crystal; system; theory; remark; thermochemical threshold E_th(0 K) [eV]
electron-impact cracking of Ni(CO)₃(N₂) gas to Ni(CO)₂(N₂)⁺ + CO + 2e⁻; -; B2GP-PLYP-D3(BJ)//ωB97X-D3(BJ); "not checked against measurements; the double hybrid and the other functionals disagree"; 10.78
AlCl⁺ formation from gas-phase AlOCl (e⁻ + AlOCl → AlCl⁺ + O + 2e⁻); -; B2GP-PLYP-D3(BJ)//ωB97X-D3(BJ); not checked against measurements; 13.51
gas-phase DEA reaction AsOF + e⁻ → AsO + F⁻; -; B2GP-PLYP-D3(BJ)//ωB97X-D3(BJ); not checked against measurements; 1.42
gas-phase dissociative electron attachment e⁻ + LaMeCl2 → LaMeCl⁻ + Cl; -; ωB97M-V//ωB97X-D3(BJ); not checked against measurements; 4.37
gas-phase dissociative electron attachment e⁻ + SiMe(NC4H8) → SiMe⁻ + NC4H8; ligand: pyrrolidino; CCSD(T)//ωB97X-D3(BJ); not checked against measurements; 3.21
the gas-phase dissociative ionization e⁻ + BF2(OH) → BF(OH)⁺ + F + 2 e⁻; -; PBE0-D3(BJ)//ωB97X-D3(BJ); not checked against measurements; 14.77
gas-phase dissociative electron attachment e⁻ + AlMe(tBu) → AlMe + tBu⁻; -; r2SCAN-D4//ωB97X-D3(BJ); not checked against measurements; 1.60
gas-phase dissociative electron attachment e⁻ + AlMe2(SiCl3) → AlMe2 + SiCl3⁻; -; CCSD(T)//ωB97X-D3(BJ); not checked against measurements; 0.33
gas-phase dissociative electron attachment e⁻ + ZnEt(nBu) → ZnEt⁻ + nBu; -; ωB97M-V//ωB97X-D3(BJ); not checked against measurements; 2.10
SiOF⁺ formation from gas-phase SiOF₂ (e⁻ + SiOF₂ → SiOF⁺ + F + 2e⁻); -; r2SCAN-D4//ωB97X-D3(BJ); not checked against measurements; 16.26
electron-impact fragmentation of AgCl(C₂H₄) gas into the cation Ag(C₂H₄)⁺ and the atomic anion Cl⁻; -; PBE0-D3(BJ)//ωB97X-D3(BJ); not checked against measurements; 6.73
the gas-phase ion-pair formation e⁻ + Si(O)Me2 → SiMe2⁺ + O⁻ + e⁻; -; PBE0-D3(BJ)//ωB97X-D3(BJ); not checked against measurements; 12.67
the gas-phase dissociative electron attachment e⁻ + SnH2(CF3) → SnH2 + CF3⁻; -; ωB97M-V//ωB97X-D3(BJ); not checked against measurements; -0.12
gas-phase ion-pair formation e⁻ + Ti(C5Me5)(OMe)3 → Ti(OMe)3⁺ + C5Me5⁻ + e⁻; -; PBE0-D3(BJ)//ωB97X-D3(BJ); not checked against measurements; 8.25
appearance of H⁺ from gaseous Hf(O)H₂ under electron impact (co-products: Hf(O)H + 2 e⁻); -; r2SCAN-D4//ωB97X-D3(BJ); not checked against measurements; 16.51
the gas-phase dissociative electron attachment e⁻ + Zr(vinyl)4 → Zr(vinyl)3 + C2H3⁻; -; B2GP-PLYP-D3(BJ)//ωB97X-D3(BJ); not checked against measurements; 2.73
gas-phase ion-pair formation e⁻ + AlH(NEtMe2) → Al(NEtMe2)⁺ + H⁻ + e⁻; -; CCSD(T)//ωB97X-D3(BJ); not checked against measurements; 7.01
gas-phase dissociative electron attachment e⁻ + GeMe(OMe) → Ge(OMe)⁻ + CH3; -; PBE0-D3(BJ)//ωB97X-D3(BJ); not checked against measurements; 1.98
gas-phase ion-pair formation e⁻ + ZnEt(CF3) → Zn(CF3)⁻ + C2H5⁺ + e⁻; -; r2SCAN-D4//ωB97X-D3(BJ); not checked against measurements; 9.31
gas-phase dissociative ionization e⁻ + GaH3(NCMe) → GaH3 + MeCN⁺ + 2 e⁻; NCMe: acetonitrile; CCSD(T)//ωB97X-D3(BJ); not checked against measurements; 12.73
gas-phase dissociative electron attachment e⁻ + ZrCl2(NEtMe) → ZrCl(NEtMe)⁻ + Cl; -; ωB97M-V//ωB97X-D3(BJ); not checked against measurements; 4.56
the gas-phase ion-pair formation e⁻ + GeBrI → GeI⁺ + Br⁻ + e⁻; -; r2SCAN-D4//ωB97X-D3(BJ); not checked against measurements; 7.40
gas-phase dissociative ionization e⁻ + AlMe2(acac) → AlMe2 + acac⁺ (rearranged) + 2 e⁻; acac: acetylacetonato; ωB97M-V//ωB97X-D3(BJ); not checked against measurements; 14.27
gas-phase dissociative electron attachment e⁻ + CMe4 → CH2tBu⁻ + H; parent molecule: neopentane; r2SCAN-D4//ωB97X-D3(BJ); not checked against measurements; 4.17